r²SCAN gives Sn-for-Ru substitution at the Σ5 (310)[001] symmetric tilt grain boundary in RuAl of CsCl type (solute swapped for a Ru atom 1.2 Å from the plane of the boundary, one per 0.84 nm² of boundary area) (remark: not checked against measurements) a segregation energy from a substitutional site in bulk RuAl (negative if bound) of 0.73 eV.

RPBE predicts that Ru-site Mo at the commensurate RuAl(110)/TaN(0001) heterointerface, with TaN in the WC structure type and Ta-terminated (one impurity atom per 1.51 nm², near-coincidence match of 6:10 surface cells, in-plane rotation 24.7°, misfit accommodated by straining TaN 1.6% and -0.5%) (remark: not checked against measurements; an idealized interface, with no sites tried inside the TaN) has a segregation energy from a substitutional site in bulk RuAl (negative if bound) (most stable site) of -0.12 eV.